monoclinic Ba2ScP2 (space group C2/c), selenium dopant on a phosphorus site, 1 in every 12 substituted by PET-OMAD-S (machine-learned potential) => energy of substitution -0.5 eV